DFT results

According to PBE+D3(BJ)+SOC, hexagonal SnC3 [P-6m2] has a calculated band gap of 0.00 eV.